reaction MoHCp(CO)3* → MoH(CO)3* + (Cp)* on Mo(110) precovered with 9.1 NH per nm², 1.75 nm² cell / harmonic transition-state theory on RPBE//rev-vdW-DF2 (remark: the layer has a lower arrangement that the search missed; the barrier may be far too high, as the path may not begin at the reactant's lowest pose; only an estimate, as no saddle converged; may be too fast, as any rise to the separated fragments isn't counted) / log10 of the reaction probability per collision from the gas (300 °C, if the layer doesn't block it): -21.0
reaction Ru(cymene)(chd)* → Ru(cymene)* + chd* on Ru(10-15) precovered with 0.6 cymene per nm², 1.69 nm² cell, chd: 1,3-cyclohexadiene, cymene: p-cymene / harmonic transition-state theory on rev-vdW-DF2 (remark: this method missed its lab check on clean surfaces' barriers; the barrier may be far too high, as the path may not begin at the reactant's lowest pose; the layer rearranges into a higher form than its reference, and a lower one may exist; close to its periodic image, so may depend on the cell's size; the search may have missed a lower arrangement of the layer; may be too fast, as any rise to the separated fragments isn't counted) / log10 of the reaction probability per collision from the gas (300 °C, if the layer doesn't block it): 0.0
Al(CH3)2Cl(ads) → Al(CH3)2(ads) + Cl(ads) on Al-terminated RuAl(100), acac-precovered at 2.5 nm⁻², 1.61 nm² cell, acac: acetylacetonate / harmonic transition-state theory on RPBE//rev-vdW-DF2 (remark: the saddle has no imaginary mode on a rigid slab; any barrier to entering the layer is left out; may be too fast, as any rise to the separated fragments isn't counted) / log10 of the reaction probability per collision from the gas (300 °C, if the layer doesn't block it): -13.9
the reaction Rh(MeCp)(chd)* → Rh(chd)* + (MeCp)* on Rh(211) precovered with 7.9 O per nm², 1.78 nm² cell, chd: 1,3-cyclohexadiene / harmonic transition-state theory on r²SCAN+rVV10//rev-vdW-DF2 (remark: the same calculation in rev-vdW-DF2 missed its lab check on clean surfaces' barriers; the layer rearranges into a higher form than its reference, and a lower one may exist; the slab's lower magnetic state isn't used; may be too fast, as any rise to the separated fragments isn't counted) / log10 of the reaction probability per collision from the gas (300 °C, if the layer doesn't block it): 0.0
the reaction Si2H6* → 2 SiH3* on Si-terminated tetragonal MoSi2(112) precovered with 5.6 I per nm², 1.24 nm² cell / harmonic transition-state theory on r²SCAN+rVV10//rev-vdW-DF2 (remark: the same calculation in rev-vdW-DF2 missed its lab check on clean surfaces' barriers; the barrier may be far too high, as the path may not begin at the reactant's lowest pose; the surface itself rearranges; the layer rearranges into a higher form than its reference, and a lower one may exist; the search may have missed a lower arrangement of the layer) / log10 of the reaction probability per collision from the gas (300 °C, if the layer doesn't block it): -17.2
reaction HF* → F* + H* on Si-terminated PtSi(011) (axes b < a < c) precovered with 5.7 F per nm², 1.58 nm² cell / harmonic transition-state theory on optB88-vdW//rev-vdW-DF2 (remark: the same calculation in rev-vdW-DF2 missed its lab check on clean surfaces' barriers; the surface itself rearranges; counts from the reactant's rearranged layer; the top may be too high, as its layer is in a higher form than the reactant's) / log10 of the reaction probability per collision from the gas (300 °C, if the layer doesn't block it): -9.4
reaction Cu(hfac)(cod)* → Cu(hfac)* + cod* on Al-terminated θ-CuAl2(001) precovered with 13.7 H per nm², 1.83 nm² cell, cod: 1,5-cyclooctadiene, hfac: hexafluoroacetylacetonate / harmonic transition-state theory on RPBE//rev-vdW-DF2 (remark: the barrier may be too high, as the path starts above the reactants' lowest state; the surface itself rearranges; the layer rearranges into a higher form than its reference, and a lower one may exist; may include a further rebuilding of the surface; the path may rise further; any barrier to entering the layer is left out; only an estimate, as no saddle converged; may be too fast, as any rise to the separated fragments isn't counted; further bonds break past the saddle) / log10 of the reaction probability per collision from the gas (300 °C, if the layer doesn't block it): -12.4
the reaction AlH(CH3)2* → Al(CH3)2* + H* on Al/Rh-terminated RhAl(110) precovered with 15.8 Rh per nm², 1.01 nm² cell / harmonic transition-state theory on RPBE//rev-vdW-DF2 / log10 of the reaction probability per collision from the gas (300 °C): 0.0
reaction Ir(EtCp)(cod)* → Ir(cod)* + (EtCp)* on Ir(211) precovered with 5.5 H per nm², 1.82 nm² cell, cod: 1,5-cyclooctadiene / harmonic transition-state theory on optB88-vdW//rev-vdW-DF2 (remark: the same calculation in rev-vdW-DF2 missed its lab check on clean surfaces' barriers; the barrier may be far too high, as the path may not begin at the reactant's lowest pose; any barrier to entering the layer is left out; DFT didn't follow the whole path; may be too fast, as any rise to the separated fragments isn't counted) / log10 of the reaction probability per collision from the gas (300 °C, if the layer doesn't block it): -0.5
reaction Ni(iPr-dad)2* → Ni(iPr-dad)* + iPr-dad* on Al/Ni-terminated NiAl(110) precovered with 0.6 iPr-dad per nm², 1.64 nm² cell, iPr-dad: 1,4-diisopropyl-1,4-diazabutadiene / harmonic transition-state theory on rev-vdW-DF2 (remark: this method missed its lab check on clean surfaces' barriers; the path may rise further; any barrier to entering the layer is left out; only an estimate, as no saddle converged; may be too fast, as any rise to the separated fragments isn't counted) / log10 of the reaction probability per collision from the gas (300 °C, if the layer doesn't block it): -7.9
the reaction Si3H8* → SiH3SiHSiH3* + H* on Ru/Si-terminated CsCl-type RuSi(110) precovered with 6.2 CO per nm², 0.97 nm² cell / harmonic transition-state theory on RPBE//rev-vdW-DF2 (remark: the barrier may be too high, as the path starts above the reactants' lowest state) / log10 of the reaction probability per collision from the gas (300 °C, if the layer doesn't block it): -17.3
dissociation of adsorbed SiH3Cl into adsorbed SiH2Cl and H on Cl-covered, Si-terminated tetragonal WSi2(112) (8.0 Cl nm⁻²), 1.24 nm² cell / harmonic transition-state theory on RPBE//rev-vdW-DF2 (remark: the layer has a lower arrangement that the search missed; the surface itself rearranges; the layer rearranges into a higher form than its reference, and a lower one may exist; may include a further rebuilding of the surface) / log10 of the reaction probability per collision from the gas (300 °C, if the layer doesn't block it): -24.8
reaction Ni(iPr-dad)2* → Ni(CH3CH(CH3)NCHCHNC(CH3)CH3)(iPr-dad)* + H* on Ni/Si-terminated NiSi(111) precovered with 3.9 CH3 per nm², 1.54 nm² cell, iPr-dad: 1,4-diisopropyl-1,4-diazabutadiene / harmonic transition-state theory on optB88-vdW//rev-vdW-DF2 (remark: the same calculation in rev-vdW-DF2 missed its lab check on clean surfaces' barriers; any barrier to entering the layer is left out; may be too fast, as any rise to the separated fragments isn't counted) / log10 of the reaction probability per collision from the gas (300 °C, if the layer doesn't block it): -2.0
the reaction CoCp(CO)2* → Co(CO)2* + (Cp)* on Si-terminated CoSi2(111) precovered with 2.0 (Cp) per nm², 1.49 nm² cell / harmonic transition-state theory on RPBE//rev-vdW-DF2 (remark: the layer rearranges into a higher form than its reference, and a lower one may exist; the search may have missed a lower arrangement of the layer; any barrier to entering the layer is left out; DFT didn't follow the whole path; may be too fast, as any rise to the separated fragments isn't counted) / log10 of the reaction probability per collision from the gas (300 °C, if the layer doesn't block it): -19.0
reaction Si2H6* → 2 SiH3* on Si-terminated C54-TiSi2(111) precovered with 15.4 F per nm², 1.36 nm² cell / harmonic transition-state theory on optB88-vdW//rev-vdW-DF2 (remark: the same calculation in rev-vdW-DF2 missed its lab check on clean surfaces' barriers; the layer has a lower arrangement that the search missed; the surface itself rearranges; counts from the reactant's rearranged layer; the top may be too high, as its layer is in a higher form than the reactant's; may include a further rebuilding of the surface; only an estimate, as no saddle converged) / log10 of the reaction probability per collision from the gas (300 °C, if the layer doesn't block it): -24.8
elementary step TaCl5* → TaCl4* + Cl* on the Al termination of Al3Ta(110) at 17.9 nm⁻² Ta precoverage, 1.4 nm² cell / harmonic transition-state theory on RPBE//rev-vdW-DF2 (remark: may be too fast, as any rise to the separated fragments isn't counted; further bonds break past the saddle) / log10 of the reaction probability per collision from the gas (300 °C): 0.0
reaction IrCl(CO)3* → Ir(CO)3* + Cl* on Si-terminated IrSi(011) (axes b < a < c) precovered with 7.6 Cl per nm², 1.57 nm² cell / harmonic transition-state theory on optB88-vdW//rev-vdW-DF2 (remark: the same calculation in rev-vdW-DF2 missed its lab check on clean surfaces' barriers; the barrier may be far too high, as the path may not begin at the reactant's lowest pose; the layer rearranges into a higher form than its reference, and a lower one may exist; may be too fast, as any rise to the separated fragments isn't counted) / log10 of the reaction probability per collision from the gas (300 °C, if the layer doesn't block it): -9.2
dissociation of adsorbed IrF6 into adsorbed IrF5 and F on CH3CH(CH2)CH3-precovered Al/Ir-terminated IrAl(110) (2.9 CH3CH(CH2)CH3/nm²), 1.02 nm² cell / harmonic transition-state theory on optB88-vdW//rev-vdW-DF2 (remark: the same calculation in rev-vdW-DF2 missed its lab check on clean surfaces' barriers; any barrier to entering the layer is left out; may be too fast, as any rise to the separated fragments isn't counted) / log10 of the reaction probability per collision from the gas (300 °C, if the layer doesn't block it): 0.0
elementary step Si3H8* → SiH3SiHSiH3* + H* on the Si termination of NbSi2(10-12) at 5.2 nm⁻² I precoverage, 1.53 nm² cell / harmonic transition-state theory on r²SCAN+rVV10//rev-vdW-DF2 (remark: the same calculation in rev-vdW-DF2 missed its lab check on clean surfaces' barriers; the layer rearranges into a higher form than its reference, and a lower one may exist; any barrier to entering the layer is left out) / log10 of the reaction probability per collision from the gas (300 °C, if the layer doesn't block it): -4.1